Calculated properties

- hexagonal cobalt monoboride (CoB) in #187, on the lattice of RuB: PBEsol (remark: without LO-TO splitting) highest zone-center phonon frequency 366 cm⁻¹
- orthorhombic Mg₅SSe₄ in #71: PBEsol (remark: without LO-TO splitting) highest zone-center phonon frequency 311 cm⁻¹